Simulation summary

| compound | symmetry | case | functional | remark | result | lab value |
|---|---|---|---|---|---|---|
| LuSeCl | Pmmn | - | PET-OMat-S+D3(BJ) (machine-learned potential) | - | lowest optical phonon at the zone centre (negative if imaginary) 51.98 cm⁻¹ | - |
| hexagonal Ti₂CSb | P6₃/mmc, no. 194 | - | PBEsol | - | formation energy -0.8 eV per atom | - |
| rhombohedral CoPd₅ intermetallic | R32, no. 155 | under biaxial strain of -1% in the (0001) plane | PBEsol | - | density of states within about 0.2 eV of the Fermi level 1.284 states/eV per atom; spin polarisation near the Fermi level -65.41 %; largest spin moment on one atom 2.247 μB; energy relative to the unstrained cell 3.046 meV/atom; mean in-plane stress, positive in tension -3.767 GPa | - |
| monoclinic ordered In₀.₁Ga₀.₁Al₀.₈As₀.₄P₀.₆ | Pm, no. 6 | - | r2SCAN | - | volume 22 Å³ per atom | - |
| Hg2Mg3S4Se | R3m | on the lattice of Pb2Mg3S4Se | EV93 | - | mean electron effective mass 0.20 electron masses | - |
| C4H8N12Se6 | P21/c | - | rVV10 | - | mean distance from the Se site to its first shell of neighbours 1.927 Å | - |
| tetragonal ordered Mg₀.₅Zn₀.₅O | I4̄2d, no. 122 | under biaxial strain of +0.75% in the (001) plane | rigid-ion Morse (force field) | - | energy relative to the unstrained cell 0.267 meV/atom; mean in-plane stress, positive in tension 0.472 GPa | - |
| orthorhombic CaYCo intermetallic | Cmcm, no. 63 | magnetic ordering: ferromagnetic | r2SCAN | - | volume 28 Å³ per atom | - |
| Hf4CrCN4 | I4mm | - | r2SCAN | - | density of states within about 0.2 eV of the Fermi level 0.240 states/eV per atom; spin polarisation near the Fermi level 10.59 %; largest spin moment on one atom 3.155 μB | - |
| monoclinic C₂H₈N₂ | P2₁/c, no. 14 | at a pressure of 3 GPa | DSH | - | calculated band gap 8.2 eV | - |
| orthorhombic ordered Ta₀.₅Nb₀.₅W₀.₅Mo₀.₅ | Imm2, no. 44 | - | PET-MAD-S 1.6 (machine-learned potential) | - | shear modulus (Hill average) 65.77 GPa; Young's modulus (Hill average) 174.3 GPa; highest zone-centre vibration of the computed cell 222.8 cm⁻¹; energy relative to the P4mm order 0.033 meV/atom; Poisson's ratio (Hill average) 0.325; longitudinal speed of sound in a polycrystal 4.313 km/s | Ta0.5Nb0.5W0.5Mo0.5 (Im-3m): Young's modulus 220 GPa |
| cubic rubidium lithium rhodium fluoride Rb₂LiRhF₆ | Fm3̄m, no. 225 | - | M08-SO | - | calculated band gap 8.6 eV | - |
| monoclinic palladium indium fluoride PdInF₆ | P2/c, no. 13 | - | PBEsol | - | density of states within about 0.4 eV of the Fermi level 0.360 states/eV per atom; energy relative to the P-1 order -36.27 meV/atom | - |
| Sc5SeS4 | Immm | -1.5% uniaxial strain along [100] | r2SCAN+D3(BJ) | - | density of states within about 0.2 eV of the Fermi level 0.528 states/eV per atom; energy relative to the unstrained cell 1.457 meV/atom; uniaxial stress, positive in tension -1.722 GPa | - |
| tetragonal potassium lanthanum zirconium oxide KLaZr₂O₆ | P4/mmm, no. 123 | - | MACE-MPA-0 (machine-learned potential) | - | formation energy -3.3 eV per atom | - |
| tetragonal vanadium boride V₂B | I4/mcm, no. 140 | - | RPA@r2SCAN | - | formation energy -0.6 eV per atom | - |
| hexagonal ordered Mo₀.₅W₀.₅N | P6̄m2, no. 187 | - | PET-OMat-S (machine-learned potential) | - | volume 10 Å³ per atom | - |
| orthorhombic calcium aluminum oxide Ca₂Al₂O₅ | Ima2, no. 46 | at a pressure of 2 GPa | PBEsol | doubtful | hole mass (harmonic mean over directions) 1.280 m_e | - |
| trigonal indium gallium aluminum arsenide InGa₂Al₃As₆ | P3m1, no. 156 | - | r2SCAN | - | bulk modulus 71 GPa | - |
| tetragonal silver sodium indium telluride AgNaIn₂Te₄ | I4̄2m, no. 121 | - | PBEsol | - | formation energy -0.3 eV per atom | - |
| trigonal Ni₂In₃ intermetallic | P3̄m1, no. 164 | +1.2% [0001] uniaxial strain | SG4 | - | calculated band gap 0.0 eV | - |
| Ba3IrO6 | C2/m | - | HSE06 | - | volume 17 Å³ per atom | - |
| monoclinic ruthenium oxide RuO₄ | C2/c, no. 15 | under biaxial strain of +2% in the (001) plane | rev-vdW-DF2 | - | volume 16 Å³ per atom | - |
| tetragonal Pt₃CuNiAl₃ intermetallic | I4mm, no. 107 | under biaxial strain of +2% in the (100) plane, other dimensions fixed | r2SCAN | - | mean distance to the nearest neighbour 2.536 Å; shortest distance from Ni to its first shell of neighbours 2.543 Å; longest distance from Ni to its first shell of neighbours 2.894 Å | - |
| rhombohedral Mg₂Fe₃Al intermetallic | R3̄m, no. 166 | - | PBEsol | - | formation energy 0.0 eV per atom | - |
| cubic LaMn₂ intermetallic | Fd3̄m, no. 227 | lattice parameters set to LaAl₂ values | PBEsol | - | calculated band gap 0.0 eV | - |
| tetragonal Al₄CN₂Se | I4̄2m, no. 121 | - | SevenNet-l3i5 (machine-learned potential) | - | shear modulus (Hill average) 60.52 GPa; Young's modulus (Hill average) 158.0 GPa; elastic constant C11 177.6 GPa; elastic constant C12 97.38 GPa; elastic constant C13 120.0 GPa; elastic constant C33 198.2 GPa | - |
| orthorhombic Mn₃NP | Cmcm, no. 63 | magnetic ordering: ferromagnetic | r2SCAN+rVV10 | - | net magnetic moment 1.6 μB per atom | - |
| chalcopyrite AgAlTe₂ | - | at a pressure of 4.5 GPa | LDA | - | calculated band gap 1.3 eV | AgAlTe2 (chalcopyrite, I-42d) at ambient pressure: band gap 2.35 eV |
| tetragonal MgPb₂S₂Se | I4mm, no. 107 | - | PBEsol | - | hole mass (harmonic mean over directions) 0.217 m_e | - |
| orthorhombic mercury cadmium oxide Hg₂CdO₃ | Cmc2₁, no. 36 | - | PBEsol | - | shear modulus (Hill average) 6.06 GPa; Young's modulus (Hill average) 17.77 GPa; Poisson's ratio (Hill average) 0.465; longitudinal speed of sound in a polycrystal 3.213 km/s; transverse speed of sound in a polycrystal 0.817 km/s; elastic Debye temperature 107.8 K | - |
| tetragonal Mg₅CuIn intermetallic | P4/mmm, no. 123 | - | rSCAN | - | calculated band gap 0.0 eV | - |